DFT results

MnNi6Cd [P4/mmm, No. 123] (fixed MnNi6Zn cell) was studied in DFT-PBEsol, where its mean nearest-neighbour distance equals 2.422 Å and its average distance from the Cd site to its 12 nearest neighbors equals 2.521 Å.